ScInN₂ (Amm2), neutral scandium on the indium site (Sc_In) (site 2 of 3), 24-atom simulation cell by WC → computed widest gap near the Fermi level 0.862 eV, computed gap between filled and empty levels 0.862 eV
MoVS₄ (Pmmn), 2D sheet, 1L by PBE+D3(BJ) → density of states within about 0.2 eV of the Fermi level 0.539 states/eV per atom